amorphous In-Ga-Zn oxide (In:Ga:Zn = 5:1:3), Zn atom (bonded to 4 O at 1.91 to 2.02 Å), defect-free, quenched sample 1 by LAK on r2SCAN geometries (remark: such values missed their lab check; a learned potential made the glass) -> ⁶⁷Zn NMR quadrupolar coupling parameter C_Q 24.1 MHz